First-principles data

Calculations on Rb2KFeF6 in Fm-3m with WC (remark: doubtful) yield an effective mass of electrons of 8.89 mₑ.
With PBE, we obtain for Cu2NiSn in F-43m (at 10 GPa) an average DOS within approximately ±0.2 eV of the Fermi level of 0.363 states/eV per atom and a mean carrier speed at the Fermi energy of 8.829 10⁵ m/s.
With PBE, we obtain for CaCr2CGe in Cmcm, #63 a cell volume per atom of 15 Å³ per atom.
With vdW-DF-cx, we obtain for ZrSi in F-43m a ΔE relative to Pnma of 1488 meV per atom.
With PBE, we obtain for ZrTiSi4 in C2/m a cell volume per atom of 16 Å³ per atom.
With PET-OMAD-S (machine-learned potential), we obtain for Ba2ZrTiSe6 in P-3m1, #164 a lowest optical-branch frequency at the BZ center (negative for an imaginary mode) of -36.99 cm⁻¹.
With LAK, we obtain for WSiC2 in P3m1, #156 an average DOS within approximately ±0.2 eV of the Fermi level of 0.354 states/eV per atom.
Calculations on ordered WS1.5Se0.5 in P3m1, #156 ((0001) in-plane biaxial strain of +2.4%, no out-of-plane cell relaxation) with PBE+D3(BJ) yield an energy relative to the unstrained structure of 17.55 meV per atom and a mean in-plane stress (negative in compression) of 6.306 GPa.
Calculations on a sheet of ordered SnS1.5Se0.5 (εxx = +6%, other strain components zero, x ∥ shortest lattice vector) with r2SCAN yield an electron affinity of 5.5 eV.
Calculations on Pd3Cu in Cmmm, #65 (-0.8% (001) biaxial strain) with PBE yield a cell volume per atom of 14 Å³ per atom.
With PET-OMAD-S (machine-learned potential), we obtain for TaNb3 in Fm-3m (+1% biaxial strain in the (001) plane) a cell volume per atom of 18 Å³ per atom.
Calculations on SnSi3 in P3m1 (+1.6% biaxial strain in the (0001) plane) with PET-OMAD-S (machine-learned potential) yield a cell volume per atom of 24 Å³ per atom.